TASK gives Mg2Ge3O8 (P4_332, no. 212) an excess of the minimum direct energy gap over E_g (DFT, TASK functional) of 0.04 eV. TASK gives GeSi2O6 (Ibam, no. 72) an excess of the minimum direct energy gap over E_g (DFT, TASK functional) of 0.10 eV. TASK gives Hf3GeO8 (I-42m, no. 121) an excess of the minimum direct energy gap over E_g (DFT, TASK functional) of 0.12 eV. TASK predicts that arsenic dioxide (Pnma, no. 62) has an excess of the minimum direct energy gap over E_g (DFT, TASK functional) of 0.09 eV. TASK gives tricalcium dinitride (P-3m1, no. 164) an excess of the minimum direct energy gap over E_g (DFT, TASK functional) of 0.36 eV. TASK gives Sc2In4O9 (P-3c1, no. 165) an excess of the minimum direct energy gap over E_g (DFT, TASK functional) of 0.11 eV. TASK predicts that chalcopyrite BeGeN2 has an excess of the minimum direct energy gap over E_g (DFT, TASK functional) of 0.07 eV. TASK gives Sr3Cu2Sc2O5S2 (I4/mmm) an excess of the minimum direct energy gap over E_g (DFT, TASK functional) of 0.00 eV. TASK gives MgZrN2 (I4_1/amd, no. 141) an excess of the minimum direct energy gap over E_g (DFT, TASK functional) of 0.00 eV. TASK gives In3AlO6 (R-3, no. 148) an excess of the minimum direct energy gap over E_g (DFT, TASK functional) of 0.15 eV. TASK predicts that CaTi(BO3)2 (R-3, no. 148) has an excess of the minimum direct energy gap over E_g (DFT, TASK functional) of 0.00 eV. TASK predicts that zinc rhodate spinel has an excess of the minimum direct energy gap over E_g (DFT, TASK functional) of 0.00 eV. TASK predicts that AlF3 (Pm-3m) has an excess of the minimum direct energy gap over E_g (DFT, TASK functional) of 0.84 eV. TASK predicts that GaAlSb2 (R3m, no. 160) has an excess of the minimum direct energy gap over E_g (DFT, TASK functional) of 0.00 eV. TASK gives InAl2As3 (Cc, no. 9) an excess of the minimum direct energy gap over E_g (DFT, TASK functional) of 0.03 eV. TASK predicts that HoCuS2 (Pnma, no. 62) (remark: 4f levels left out) has an excess of the minimum direct energy gap over E_g (DFT, TASK functional) of 0.07 eV. TASK predicts that BaGaAlS4 (P4/nbm) has an excess of the minimum direct energy gap over E_g (DFT, TASK functional) of 0.37 eV. TASK predicts that MgZnSi2P4 (I-4, no. 82) has an excess of the minimum direct energy gap over E_g (DFT, TASK functional) of 0.00 eV. TASK gives wurtz-stannite CZSiS an excess of the minimum direct energy gap over E_g (DFT, TASK functional) of 0.00 eV. TASK predicts that MgSn2O5 (Cmcm, no. 63) has an excess of the minimum direct energy gap over E_g (DFT, TASK functional) of 0.14 eV. TASK gives GaAl2P3 (Cc, no. 9) an excess of the minimum direct energy gap over E_g (DFT, TASK functional) of 0.35 eV. TASK gives CuTaO3 (R-3c) an excess of the minimum direct energy gap over E_g (DFT, TASK functional) of 0.02 eV. TASK gives Ga3AlSb4 (I-42m, no. 121) an excess of the minimum direct energy gap over E_g (DFT, TASK functional) of 0.08 eV. TASK gives CuAsSe (Pbcn, no. 60) an excess of the minimum direct energy gap over E_g (DFT, TASK functional) of 0.00 eV.